Computed values

We ran DFT-r2SCAN on a Ga dopant on a Rh site in RhSi [No. 62] (chemical-potential range limited by precipitation of the pure elements or by vacancies forming spontaneously, without other compounds as competing phases) (remark: not checked against measurements) and found that its solution energy (Rh-rich, Ga from bulk Ga) is 2.40 eV and its solution energy (Si-rich, Ga from bulk Ga) is 0.70 eV. We ran DFT-r2SCAN on an excess Ti atom in non-crystalline Al3O3N (charge state +4, EF at midgap, averaged over the lowest-energy site of each cell) (remark: not checked against measurements; a learned potential made the glass) and found that its solution energy (against bulk Ti) is 0.22 eV and its solution energy (against a free Ti atom) is -4.43 eV. We ran optB86b-vdW on r²SCAN geometries on interstitial Fe in MoSi2 [I4/mmm] (remark: not checked against measurements; may not be converged with the cell's size) and found that its solution energy (against bulk Fe) is 3.16 eV. We ran PBEsol on r²SCAN geometries on an excess W atom in non-crystalline GeSe (charge state +6, EF at midgap, averaged over the lowest-energy site of each cell) (remark: not checked against measurements; a learned potential made the glass) and found that its solution energy (against bulk W) is 3.54 eV and its solution energy (against a free W atom) is -5.60 eV.